DFT results

Calculations on Mg2AsI in R3m (-3% uniaxial strain along [11-20]) with GGA-PBEsol yield an energy difference ΔE with respect to the unstrained lattice of 3.376 meV atom⁻¹ and a uniaxial stress σ (positive in tension) of -1.161 GPa.
With MACE-MPA-0+D3(BJ) (machine-learned potential), we obtain for cubic LaAlO₃ (+3% [110] uniaxial strain, lateral dimensions fixed) an energy difference ΔE with respect to the unstrained lattice of 11.30 meV atom⁻¹ and a uniaxial stress σ (positive in tension) of 10.76 GPa.
With SevenNet-l3i5 (machine-learned potential), we obtain for Cu4InGa3O8 in P-3m1 (+2% biaxial strain in the (10-10) plane, other dimensions held) an energy difference ΔE with respect to the unstrained lattice of 11.87 meV atom⁻¹ and a mean in-plane stress σ_∥ (positive = tensile) of 7.495 GPa.
Calculations on PtH₄ in I4₁md (under biaxial strain of +1% in the (001) plane) with GGA-PBEsol yield an energy difference ΔE with respect to the unstrained lattice of 0.370 meV atom⁻¹ and a mean in-plane stress σ_∥ (positive = tensile) of 0.868 GPa.
With CHGNet 0.3.0 (machine-learned potential), we obtain for InAgNi in P3m1 (uniaxial strain ∥ [11̄00]: -1%) an energy difference ΔE with respect to the unstrained lattice of -0.153 meV atom⁻¹ and a uniaxial stress σ (positive in tension) of 0.139 GPa.
Calculations on WMo in Cmmm (+4.5% biaxial strain in the (010) plane) with EAM (force field) yield an energy difference ΔE with respect to the unstrained lattice of 87.89 meV atom⁻¹ and a mean in-plane stress σ_∥ (positive = tensile) of 18.08 GPa.
With PET-OMat-S (machine-learned potential), we obtain for ordered Si₁.₅Sn₀.₂₅Ge₀.₂₅C in P1 (under biaxial strain of +1% in the (001) plane, other dimensions fixed) an energy difference ΔE with respect to the unstrained lattice of 2.624 meV atom⁻¹ and a mean in-plane stress σ_∥ (positive = tensile) of 2.960 GPa.
With Stillinger-Weber (force field), we obtain for 10H-zinc sulphide (under biaxial strain of +1.5% in the (101̄0) plane) an energy difference ΔE with respect to the unstrained lattice of 2.524 meV atom⁻¹ and a mean in-plane stress σ_∥ (positive = tensile) of 1.346 GPa.
Calculations on 4H-silicon carbide in P6₃mc (under biaxial strain of -4.5% in the (0001) plane, other dimensions fixed) with GFN1-xTB (tight binding) yield an energy difference ΔE with respect to the unstrained lattice of 82.09 meV atom⁻¹ and a mean in-plane stress σ_∥ (positive = tensile) of -28.36 GPa.
With rigid-ion Morse (force field), we obtain for cubic perovskite BTO ([001], [110] shear strain component = +1.2%) an energy difference ΔE with respect to the unstrained lattice of 0.752 meV atom⁻¹ and a shear stress of 1.566 GPa.
With PET-OMat-S (machine-learned potential), we obtain for NiCo₂PtB₄ in Pm (under biaxial strain of -1.5% in the (100) plane, other dimensions fixed) an energy difference ΔE with respect to the unstrained lattice of 7.392 meV atom⁻¹ and a mean in-plane stress σ_∥ (positive = tensile) of -9.507 GPa.
Calculations on a sheet of lead(II) selenide (PbSe) (in-plane ε_xx = ε_yy = -1%) with GFN1-xTB (tight binding) yield an energy difference ΔE with respect to the unstrained lattice of 2.584 meV atom⁻¹ and an average in-plane stress σ_2D (+ tensile, − compressive) of -1.005 N/m.
Calculations on InGa2Sb3 in Imm2 (-1% biaxial strain in the (001) plane) with PET-MAD-S 1.6 (machine-learned potential) yield an energy difference ΔE with respect to the unstrained lattice of 1.320 meV atom⁻¹ and a mean in-plane stress σ_∥ (positive = tensile) of -0.696 GPa.
With r²SCAN, we obtain for ordered Ga₀.₇₅Al₀.₂₅Sb in P3m1 ([11̄00], [112̄0] shear strain component = +2.25%) an energy difference ΔE with respect to the unstrained lattice of 1.592 meV atom⁻¹ and a shear stress of 0.782 GPa.
With PET-OMAD-S (machine-learned potential), we obtain for ordered Ta₀.₅Nb₀.₅N in P6̄ (uniaxial strain ∥ [0001]: +1%) an energy difference ΔE with respect to the unstrained lattice of 1.765 meV atom⁻¹ and a uniaxial stress σ (positive in tension) of 5.062 GPa.
Calculations on In₄Au in C2/m (under biaxial strain of +2% in the (100) plane) with PET-OMAD-S (machine-learned potential) yield an energy difference ΔE with respect to the unstrained lattice of 2.294 meV atom⁻¹ and a mean in-plane stress σ_∥ (positive = tensile) of 0.748 GPa.